otherwise H-covered Si(001)-2×1, band of the scissor of GeH2 bonded to two Ge (one mode per cell) at the reacting site after the step Ge2H6(g) → Ge2H5* + H* (at the two atoms of one dimer (bare Si and bare Ge)), 2.4 nm² cell by rev-vdW-DF2 (remark: not checked against measurements; the product may have lower forms) → infrared intensity (per cell, field normal to the surface) 25 km/mol
amorphous SiO2 surface carrying 4.1 × 10¹⁴ OH/cm², band of the rock of CH2 bonded to C and Si (mixed with the rock of CH2 bonded to two C; one mode per cell) at the reacting site after the step O-H* + O-Si(nPr)Cl2* → (O)2Si(nPr)Cl* + HCl (earlier: Si(nPr)Cl3 binds at O-H and loses Cl as HCl), in-plane cell area of 1.5 nm² by r2SCAN+rVV10 (remark: not checked against measurements; one small patch, and a learned potential made the glass; the product may have lower forms; less sure, as it couples to atoms that were held) → infrared intensity (per cell, field normal to the surface) 5.7 km/mol
bare TiN(100), band of the rock of CH3 bonded to Si (the highest in wavenumber of 3 such; 3 modes per cell) at the reacting site after the step SiMe3Cl → SiMe3* + Cl*, 1.2 nm² cell by rev-vdW-DF2 (remark: not checked against measurements; the product may have lower forms) → infrared intensity (per cell, field normal to the surface) 60 km/mol
O/Ir(111) at θ = 1/4 ML, fcc hollow sites, (2×2), band of the skeletal bend at CH bonded to two C and Ir (mixed with the skeletal bend at Ir bonded to two C and 9 Ir; bend of CH bonded to two C and Ir; the highest in wavenumber of 4 such; 2 modes per cell) at the reacting site after the step RuCp2 → Ru(C5H5)* + C5H5*, in-plane cell area of 1.0 nm² by r2SCAN+rVV10 (remark: not checked against measurements; the product may have lower forms) → infrared intensity (per cell, field normal to the surface) 0.4 km/mol
(0001)-oriented β-Si3N4 with 6.0 NH2 and 6.0 NH surface species per nm², band of the N-H stretch of weakly hydrogen-bonded NH bonded to two Si (one mode per cell) at the reacting site after the step N-H* + MoCl5 → N-MoCl4* + HCl, in-plane cell area of 1.5 nm² by r2SCAN+rVV10 (remark: not checked against measurements; other bonds also changed, which the equation doesn't show; the product may have lower forms) → infrared intensity (per cell, field normal to the surface) 27 km/mol
uncovered (0001) face of ruthenium, band of the in-plane vibration of H bonded to three Ru (2 modes per cell) at the reacting site after the step Pt(MeCp)Me3 → C9H15Pt* + H* (Pt(MeCp)Me3 dissociates at a C-H bond of the ring's methyl), in-plane cell area of 1.0 nm² by r2SCAN+rVV10 (remark: not checked against measurements; the product may have lower forms) → infrared intensity (per cell, field normal to the surface) 0.6 km/mol
hydroxylated monoclinic HfO2(-111), with 2.3 terminal OH and 2.3 bridging OH per nm², band of the antisymmetric stretch of H bonded to Hf and Si (the lower in wavenumber of 2 such; one mode per cell) at the reacting site after the step O-H* + SiH3(NSi2H6) → O-SiH3* + disilazane, 1.3 nm² cell by r2SCAN+rVV10 (remark: not checked against measurements; the product may have lower forms) → infrared intensity (per cell, field normal to the surface) 88 km/mol
uncovered (110) face of molybdenum, band of the C-H stretch of CH3 bonded to N (the higher in wavenumber of 2 such; 2 modes per cell) at the reacting site before the step NMe2* → MeN=CH2* + H* (earlier: NMe2 is adsorbed alone), in-plane cell area of 1.1 nm² by r2SCAN+rVV10 (remark: not checked against measurements) → infrared intensity (per cell, field normal to the surface) 64 km/mol
(10-10) surface of AlN with one NH2 group bonded to each outermost aluminum and one hydrogen atom to each outermost nitrogen, band of the Al-N stretch of NH2 bonded to Al (mixed with the motion of the slab's own bonds; 5 modes per cell) at the reacting site before the step N-H* + N-Hf(NH2)3* → (N)2Hf(NH2)2* + NH3 (earlier: HfCl4 binds at N-H and loses Cl as HCl, then NH3 replaces the grafted group's Cl with NH2, releasing HCl (three times)), in-plane cell area of 0.9 nm² by rev-vdW-DF2 (remark: not checked against measurements) → infrared intensity (per cell, field normal to the surface) 66 km/mol
amorphous InGaZnO4 surface carrying 6.9 × 10¹⁴ OH/cm², band of the Al-O stretch of OH bonded to Al and In (2 modes per cell) at the reacting site before the step O-H* + O-AlMe2* → (O)2AlMe* + CH4 (earlier: AlMe3 monomer binds at O-H and loses Me as CH4), in-plane cell area of 1.2 nm² by rev-vdW-DF2 (remark: not checked against measurements; one small patch, and a learned potential made the glass) → infrared intensity (per cell, field normal to the surface) 12 km/mol
clean InP(110), band of the antisymmetric C-H stretch of CH3 bonded to N (the lower in wavenumber of 2 such; one mode per cell) at the reacting site after the step SiMe3(NMe2) → SiMe3* + NMe2*, in-plane cell area of 1.5 nm² by r2SCAN+rVV10 (remark: not checked against measurements; the product may have lower forms) → infrared intensity (per cell, field normal to the surface) 60 km/mol
otherwise hydrogen-terminated Ge(110) surface, band of the rock of PH2 bonded to Ge (one mode per cell) at the reacting site after the step PH3(g) → PH2* + H* (at two bonded surface atoms (bare Ge and bare Ge)), in-plane cell area of 1.4 nm² by r2SCAN+rVV10 (remark: not checked against measurements; the product may have lower forms) → infrared intensity (per cell, field normal to the surface) 0.1 km/mol